Q: What does PBE+U give for Ba2CuCo2O5 (space group Immm)?
A: The a is 3.632 Å, the unit cell dimension b is 4.270 Å and the c lattice constant is 18.32 Å.

Task: estimate the DFT-LDA result for Hf₃ZrO₈ (space group P-4m2, No. 115) (ε_biax = -1.2% in the (001) plane).
Answer: average volume per atom 10.4 Å³/atom

Task: estimate the PET-OMat-S (machine-learned potential) result for CaZrC4 (space group P2/m) (P-1 order with 67% unlike pairs) (remark: doubtful).
Answer: bulk modulus B 106 GPa

Task: estimate the r2SCAN meta-GGA result for In2SiF6 (space group Fm-3m).
Answer: calculated E_g 4.08 eV

Q: What does DFT (PBE) give for Nb₅CN₄ (space group R-3m, No. 166)?
A: The volumetric mass density is 8.103 g cm⁻³, the average nearest-neighbor distance ⟨d_NN⟩ is 2.201 Å, the a is 3.136 Å, the c lattice constant is 38.44 Å and the average distance from the Nb site to its 6 nearest neighbors is 2.219 Å.

Task: estimate the DFT (PBE) result for Li₂GaAlO₄ (space group C2/m, No. 12) (ε_biax = +1% in the (001) plane).
Answer: largest Al–ligand distance in the first coordination shell 1.962 Å and strain along the (001) plane normal -0.646 %

Q: What does MACE-MPA-0 (machine-learned potential) give for WNbO4 (space group Cmmm) (remark: doubtful: it relaxed to a cell whose proportions differ from the given one's by over 8%)?
A: The isotropic shear modulus μ (Hill approximation) is 45.09 GPa, the polycrystalline Young's modulus (Hill) is 122.9 GPa, the Voigt-Reuss-Hill Poisson ratio ν_VRH is 0.362, the polycrystalline longitudinal sound velocity is 5.289 km/s, the v_t (polycrystal) is 2.456 km/s and the elastic Debye temperature θ_D is 353.8 K.

Q: What does DFT (PBEsol) give for Si₃GeSn₂ (space group Imm2, No. 44) (ε_biax = +1% in the (001) plane)?
A: The largest Ge–ligand distance in the first coordination shell is 2.616 Å and the strain along the (001) plane normal is -0.884 %.

Q: What does r2SCAN meta-GGA give for TaWMo2P4 (space group Pmm2)?
A: The DOS near E_F (about ±0.4 eV) is 0.418 states/eV per atom.

Q: What does PW91 give for SrCaTi2O6 (space group P4mm)?
A: The electron effective mass m* is 0.61 mₑ.

Q: What does DFT (PBE) give for SnSi₄C₅ (space group I-4m2, No. 119) (remark: without LO-TO splitting)?
A: The highest optical phonon frequency at Γ is 861 cm^-1.

Q: What does DFT (PBEsol) give for W₂AlC (space group P6₃/mmc, No. 194) (at the lattice parameters of V₂AlC)?
A: The calculated E_g is 0.00 eV.

Q: What does PW91 give for ZrGe2SiO8 (space group C2) (C2 order with 50% unlike pairs) (remark: doubtful: it includes the strain energy of another functional's geometry)?
A: The energy difference ΔE with respect to the C2 arrangement having 100% dissimilar-atom pairs is -6.458 meV per atom.

Q: What does DFT (PBEsol) give for VNbO₅ (space group Pm, No. 6) (ε_biax = -0.8% in the (001) plane)?
A: The hole conductivity effective mass (directional harmonic mean) is 2.059 mₑ, the strain energy is 1.550 meV per atom and the ⟨σ_∥⟩ (tension positive) is -2.217 GPa.

Task: estimate the HSE06 hybrid DFT result for a free-standing 2D crystal of GeSSe (remark: doubtful: the step to a band edge, which was taken from another method's bands, may not hold here).
Answer: EA 5.64 eV

Task: estimate the PBE+U result for Mn₂Ni₂Ta₂O₉ (space group P-3c1, No. 165).
Answer: E_f -2.44 eV per atom

Q: What does DFT (PBEsol) give for SnS₂ (tin disulfide) (space group I-42d, No. 122)?
A: The E_f is -0.33 eV per atom.
In the lab, SnS2 (P-3m1) shows a formation enthalpy of -167 kJ/mol (298 K).

Task: estimate the PET-OMat-S (machine-learned potential) result for Zr₄Ir₇Co (space group C2/m, No. 12) (remark: without LO-TO splitting).
Answer: highest optical phonon frequency at Γ 270 cm^-1

Task: estimate the r2SCAN meta-GGA result for FeTaO₄ (iron(III) tantalate) (space group P2₁/c, No. 14) (remark: not the ground state).
Answer: total magnetic moment per atom 0.83 μ_B/atom

Task: estimate the DFT (PBE) result for a free-standing 2D crystal of WS₂ (tungsten disulfide).
Answer: work function φ 4.90 eV

Task: estimate the DFT (PBEsol) result for HfZrNi6 (space group P-6m2).
Answer: average volume per atom 12.5 Å³/atom

Task: estimate the DFT (PBE) result for TiMoN₂ (space group Pmm2, No. 25) (remark: doubtful).
Answer: DOS near E_F (about ±0.2 eV) 0.076 states/eV per atom

Q: What does DFT (PBEsol) give for MgCdTe₂ (space group R3m, No. 160) (-3% biaxial strain in (0001), no Poisson relaxation)?
A: The average nearest-neighbor distance ⟨d_NN⟩ is 2.738 Å, the smallest first-neighbour distance of tellurium is 2.727 Å and the largest Te–ligand distance in the first coordination shell is 2.764 Å.

Q: What does DFT-LDA give for Ba₂HfS₄ (space group I4/mmm, No. 139) (ε_biax = +0.75% in the (100) plane)?
A: The calculated minimum direct energy gap is 0.885 eV.

Q: What does r2SCAN meta-GGA give for ScTe (space group Fm-3m)?
A: The DOS near E_F (about ±0.2 eV) is 0.760 states/eV per atom and the mean Fermi velocity ⟨v_F⟩ is 5.596 10⁵ m/s.

Task: estimate the DFT (PBEsol) result for marcasite iron disulfide.
Answer: E_f -0.72 eV per atom
As measured, FeS2 (Pnnm) has a formation enthalpy of -169.5 kJ/mol (marcasite, 298 K).

Q: What does HSE06 hybrid DFT give for a free-standing 2D crystal of InS (indium monosulfide) (at the lattice parameters of InSe)?
A: The valence band maximum below the vacuum level is 6.68 eV.

Task: estimate the EAM (force field) result for NiAg (space group R-3m, No. 166).
Answer: elastic stiffness constant C44 33.48 GPa, Voigt-Reuss-Hill Poisson ratio ν_VRH 0.367, polycrystalline longitudinal sound velocity 4.309 km/s, v_t (polycrystal) 1.974 km/s and elastic Debye temperature θ_D 271.2 K

Task: estimate the PET-OMat-S (machine-learned potential) result for YIn7N8 (space group P4/mmm).
Answer: bulk modulus B 156 GPa

Task: estimate the GFN1-xTB (tight binding) result for Ti3V2CN4 (space group R-3m).
Answer: elastic stiffness constant C44 114.3 GPa

Task: estimate the DFT (PBEsol) result for GaAl₄P₂Sb₃ (space group R3m, No. 160) (ε_biax = -0.75% in the (10-10) plane).
Answer: strain energy 1.175 meV per atom and ⟨σ_∥⟩ (tension positive) -0.965 GPa

Task: estimate the DFT (PBE) result for Ti₂SnO₆ (space group C222, No. 21) (remark: doubtful).
Answer: hole conductivity effective mass (directional harmonic mean) 2.821 mₑ